DFT results

Sc2Hf2O7 (Amm2, orthorhombic); r²SCAN; heat of formation: -3.73 eV per atom
BeSnF6 (P21/c, monoclinic); r2SCAN+rVV10; heat of formation: -2.95 eV per atom
BaAs2 (P21/c); r2SCAN+rVV10; heat of formation: -0.99 eV per atom
SmTh2SnC (P4/mmm); r²SCAN; heat of formation: -0.51 eV per atom
Cu2ZnSiTe4 (Pmn21, orthorhombic); r²SCAN; heat of formation: -0.23 eV per atom
LiYReH6 (F-43m, cubic); r²SCAN; heat of formation: -0.37 eV per atom
PtSe2 (R-3m); r2SCAN+D4; heat of formation: -0.42 eV per atom
SrHfO3 (Pnma); r²SCAN; heat of formation: -3.65 eV per atom [observed: formation enthalpy = -426.26 kcal/mol (298 K)]
NaPbOBr (P4/nmm, tetragonal); r2SCAN+rVV10; heat of formation: -1.49 eV per atom
BaSrSb (I4/mmm, tetragonal); r2SCAN+rVV10; heat of formation: -1.12 eV per atom
NaTh2Se4S2 (Immm); r2SCAN+rVV10; heat of formation: -1.72 eV per atom
Ba2CuPtF2 (R3m, rhombohedral); r²SCAN; heat of formation: -2.28 eV per atom